DFT results

Calculations on the $\mathrm{Sn_{Ga}}$ defect in monoclinic MgGaAlO$_4$ in C2/m, #12 (1 out of 6) with LDA (remark: doubtful) yield a total spin moment per cell of 0.005 μ_B and a largest local magnetic moment (spin contribution) of 0.001 μ_B.
With r²SCAN+SOC, we obtain for the $\mathrm{Mo_{Al}}^{0}$ defect (site 2 of 4) in trigonal WMoCuAl$_9$ in P312, #149 (36-atom simulation cell, with respect to the elemental phases) a defect formation energy of -0.27 eV.
Calculations on a neutral Pt vacancy in Ca2RhPt3 in R-3m (24-atom cell) with r2SCAN yield a density of electronic states g(E) within roughly 0.4 eV on either side of the Fermi level of 0.485 states/eV per atom.
Calculations on tetragonal SrPdSb in I4$_1$md, #109 with LDA yield a density of electronic states g(E) within roughly 0.2 eV on either side of the Fermi level of 0.418 states/eV per atom.
Calculations on the (010) face of orthorhombic Co$_2$Pt$_2$Cu in Imm2, #44 (t$_{film}$ = 7.2 Å) with GAM yield a WF of 4.74 eV.
Calculations on monoclinic La$_4$Ru$_4$AlGa in C2, #5 with HSE06 yield a density of electronic states g(E) within roughly 0.4 eV on either side of the Fermi level of 0.379 states/eV per atom and a ΔE$_{mix}$ vs. C2/c La$_2$Ru$_2$Al and C2/c La$_2$Ru$_2$Ga of -0.014 meV/atom.
Calculations on the $\mathrm{Li_{Ni}}$ defect in monoclinic Fe$_2$Co$_3$Pt$_2$Ni in C2, #5 (1 out of 4) with r2SCAN (remark: doubtful: it includes the strain energy of another functional's geometry) yield a substitution energy E$_{sub}$ of -0.04 eV.
With GW (G0W0 from PBEsol), we obtain for Sc3In3AlN7 in R3m a calculated largest spacing between adjacent energy levels near the Fermi level of 2.137 eV and a calculated E$_{gap}$ (HOMO-LUMO) of 2.137 eV.